formula  symmetry  system  functional  remark  result
bare β-Mo2N(001)  -  ordered monolayer of the carboxylic acid C7H6O2 (R-COOH → RCOO* + ½ H2, R = phenyl), 3.69 molecules per nm², 2 per cell  optB88-vdW on rev-vdW-DF2 geometries  not checked against measurements; r2SCAN+rVV10's magnetism here may be an artefact; noisy by about 0.05 eV  bare-substrate work function 4.15 eV
bare Si(100) in the p(2×2) buckled-dimer reconstruction  -  Pt atom (bonded to 5 C, and to Si of the surface) of intact adsorbed Pt(MeCp)Me3, coverage 0.85 × 10¹⁴ cm⁻²  r2SCAN ΔSCF on r2SCAN+rVV10 geometries  not checked against measurements; partly dissociated, with a bond stretched by over 18%; at best metastable, as a reacted form is lower; less sure for a transition metal in a compound  core-level Pt 4f7/2 binding-energy shift (relative to Pt bonded to 8 C in gaseous Pt(MeCp)Me3) -0.92 eV; initial-state part of the Pt 4f7/2 shift (relative to Pt bonded to 8 C in gaseous Pt(MeCp)Me3) 0.93 eV; final-state (screening) part of the Pt 4f7/2 shift (relative to Pt bonded to 8 C in gaseous Pt(MeCp)Me3) -1.85 eV
Al3 Ti1  I4/mmm, No. 139  anti-site disordering, D0₂₂ lattice, degree of long-range order 0.50 (1 ordered, 0 fully disordered), ferromagnetically initialized, without thermal displacements, directional average, both spin channels combined in parallel  r2SCAN + Kubo-Greenwood on PBEsol geometries  not checked against measurements; spin mixing could raise it; a cell changed shape, which a film might not allow; this functional tends to overestimate metals' moments; relaxed without spin  ρ_res 147 μΩ·cm
SiH3Cl adsorbed on Si-terminated tetragonal WSi2(112) precovered with 12.1 F per nm²  -  1.24 nm² cell  optB88-vdW//rev-vdW-DF2  the same calculation in rev-vdW-DF2 missed its lab check on clean surfaces; the surface itself rearranges; an adsorbed state may be short-lived; the layer has a lower arrangement that the search missed; the search may have missed a lower arrangement of the layer; may include a further rebuilding of the surface  adsorbate binding energy (negative = attractive) -0.45 eV; ΔΔE_ads vs. clean surface (positive = weaker binding) -0.06 eV